Calculated properties

RPBE ΔSCF on r²SCAN+rVV10 geometries gives a surface Co atom (bonded to 9 Co, and to C and O of the adsorbate; level with the adsorbate-free surface's top heavy atom) beside intact adsorbed CF3COOH on clean Co(0001) (adsorbate coverage of 1.19 per nm²) (remark: its lab check passed, but had no case like this; about the mean of a spin-split line) an EB(Co 2p3/2) − EB(substrate Co 2p3/2) of 0.01 eV.
HSE06-D3(BJ) on r²SCAN+rVV10 geometries gives a bilayer of H-MoSeTe (Se-Mo-Te from the bottom) midway between AbA BcB and AbA CaC stacking (sites lettered from the bottom, anions in capitals) (remark: not checked against measurements) an electrostatic potential jump from the vacuum below to the vacuum above of 1513.8 mV.
r²SCAN predicts that a Zn atom (bonded to 3 O; to 4 O without the defect; 3.19 Å from the defect) at interstitial H (charge -1; as a hydroxyl; nearest metals Ga at 2.3 Å, In at 2.8 Å, In at 2.8 Å, In at 2.9 Å and Ga at 2.9 Å) in amorphous In-Ga-Zn oxide (In:Ga:Zn = 2:3:1) (remark: such values missed their lab check; a learned potential made the glass; metals trap two of the electrons, and in HSE06 such forms are almost never as stable as charge +1; includes a lasting rearrangement of the glass) has a C_Q(⁶⁷Zn) of 7.7 MHz and an electric field gradient asymmetry parameter of 0.89.
PBEsol on r²SCAN+rVV10 geometries predicts that a free-standing Hf0.5Zr0.5O2 slab (parent phase: tetragonal P42/nmc, orientation: (101), cation layers: 6) (indexed on a 3.6 × 3.6 × 5.2 Å cell, Hf and Zr in alternate planes, with 2 H2O taken up on each face, doped with 1 Si for Hf per 45 Å² cell, dopants in the middle layers) (remark: not checked against measurements) has an E_sol (α-cristobalite in, m-HfO2 out) of 0.765 eV per Si.
HSE06 ΔSCF predicts that a Hf atom (bonded to 6 O at 1.97 to 2.41 Å; 4.3 Å from the defect's centre; 0.7 Å into the amorphous SiO2 from the SiO2/Hf0.5Zr0.5O2 interface nearest the channel's lower face) at interstitial H (charge +1; 2.8 Å into the amorphous SiO2 from the SiO2/Hf0.5Zr0.5O2 interface nearest the channel's lower face) in a stack of (001) silicon with Hf0.5Zr0.5O2 over an interlayer of SiO2 (remark: atoms' shifts narrowly missed their lab check; one small model of the interface; a final state kept from drawing electrons into an empty level; the frozen core made Hf's shifts 21% too large in test molecules; includes this model's interface dipole) has a hafnium 4f binding energy minus its average over the interior of the amorphous Hf0.5Zr0.5O2 lacking the defect of 0.98 eV.
DD-PBE0 on HSE06 geometries predicts that Ag on Si's site in diamond cubic Si (Fd-3m) (charge +1, spin 1, about Cs symmetry, nucleus: Si with 4 Si at 2.35 to 2.36 Å, 3.75 Å from the atom with the most spin, mean of 2 alike) (remark: the ground state is unsure) has a ∫(ρ↑ − ρ↓) dV over the atom's Voronoi cell of 0.035 electrons.
r²SCAN+rVV10//rev-vdW-DF2 gives the H-elimination step cyclo[C(CH2CH2)CHCHCHCH]* → cyclo[C(CHCH2)CHCHCHCH]* + H* on a RuAl(110) slab with Al/Ru termination (remark: not checked against measurements; the slab's lower magnetic state isn't used) an energy change of the surface reaction, each species adsorbed on its own of -0.78 eV.
r²SCAN-D4/SMD//B3LYP-D4 gives the aqueous cleavage of the Si-N bond of Si(NH2)3-NH2 (a cluster model of silicon nitride) by HF (6 further explicit waters, etchant at 1 mol/L, associative path) (remark: this method missed its lab check) a G_rel of the reactant complex (RC) at 25 °C, with the infinitely separated reactants set to zero of -18.7 kJ/mol, an activation free energy from the separated reactants to the first transition state (Si–F bond formation) at 25 °C of 6.5 kJ/mol, a Gibbs free energy of the intermediate (adduct) relative to the separated reactants at 25 °C of -52.5 kJ/mol, a G(TS2) − G(separated reactants) for the Si–N bond-breaking step at 25 °C of -28.6 kJ/mol and a G(product complex) − G(separated reactants) at 25 °C of -108.4 kJ/mol.
r²SCAN on r²SCAN+rVV10 geometries gives an N atom (bonded to 3 Si) of intact adsorbed trisilylamine on adsorbate-free β-Si3N4(0001) (adsorbate coverage of 0.67 per nm²) (remark: the surface is metastable, as it has a lower form; at best metastable, as a reacted form is lower) a N Bader charge (ground state) of -2.28 e, a Bader atomic charge q(N) in the core-hole final state, hole charge counted of -1.73 e and an adsorbate Bader electron gain in the core-hole state (overstates charge transfer) of 0.30.
RPBE//r²SCAN+rVV10 predicts that the reaction Fe* + F* + Hhfac(g) → Fe(hfac)* + HF(g) at a top Fe atom (originally bonded to 5 F) on FeF3(01-12) at its fivefold site (1.33 nm² cell) (remark: not checked against measurements) has a ligand-uptake reaction energy of 0.76 eV.
PBE0-D3(BJ) on r²SCAN+rVV10 geometries gives the reaction Si-CH3 + CH3OH → Si-OCH3 + CH4 of one molecule with one Si-CH3 bond in porous carbon-doped oxide (SiCOH) with a methyl-to-silicon ratio of 2:3 (Si27C18O45H54 supercell) (at a typical Si–C linkage of 1.83 Å, target Si bonded to 3 O and 1 C, leaving C to 3 H and 1 Si, with Si–C–X angles of 110°, 110° and 112°) (remark: barely checked against measurements; the glass is a bond-switching model; probably about 0.2 eV too low, to judge by coupled cluster on molecules) an energy of the transition state with respect to the separated reactants (free molecule and glass) of 1.73 eV and an Ea (from the molecule's lowest state next to the bond) of 2.20 eV.
RPBE ΔSCF on r²SCAN+rVV10 geometries gives an N atom (bonded to 2 C and Ta, and to Ti of the surface; one of 3 alike) of intact adsorbed Ta(NMe2)5 on pristine TiN (100) facet (adsorbate coverage of 0.86 per nm²) (remark: not checked against measurements) a core-level N 1s binding-energy shift (relative to N bonded to 2 C and Ta in gaseous Ta(NMe2)5, a mean over 5 such atoms, after adding the adsorbate-free surface's work function) of -1.35 eV.
r²SCAN on HSE06 geometries predicts that the Be-B pair (Be_{Al}–B_{Al}) in AlN (charge 0, spin 1/2, about C1 symmetry, nucleus: Al with 4 N at 1.86 to 1.96 Å, 1.96 Å from the atom with the most spin) (remark: the isotropic part lacks core polarization) has an isotropic component of the aluminum-27 hyperfine interaction of -24.6 MHz and a ²⁷Al dipolar hyperfine coupling b (A∥ = a_iso + 2b) of 0.87 MHz.
r²SCAN predicts that a Be substitutional on In in InP (charge -1, atom: P with 1 Be at 2.24 Å and 3 In at 2.56 Å, 2.2 Å from the defect) has a net Bader charge on P in the ground state of -1.03 e and a Bader charge difference Δq of P (defective minus pristine crystal) of -0.21 e.
transition-state theory on RPBE-D3(0) on r²SCAN+rVV10 geometries predicts that one He guest atom on free-standing monolayer 1H-MoSe2 in which one Se of the top face is swapped for O (remark: not checked against measurements; rough, by a factor of ten or more; no tunnelling) has a log10(k/s⁻¹) for crossing the permeation barrier, per pore, from the gas at 1 bar and 25 °C of -77.2 and a log10(k/s⁻¹) for crossing the permeation barrier, per pore, from the gas at 1 bar and 400 °C of -30.5.
r²SCAN+rVV10//rev-vdW-DF2 gives the reaction MoOBr2* → MoBr2* + O* on Mo/Si-terminated tetragonal MoSi2(110) (remark: this method puts whole depositions too far uphill) an energy change of the surface reaction, each species adsorbed on its own of 0.31 eV.